r²SCAN run on SrMg2Zn6 (Immm) finished: stiffness matrix element C44 = 28.6 GPa, stiffness matrix element C55 = 30.6 GPa, stiffness matrix element C66 = 35.7 GPa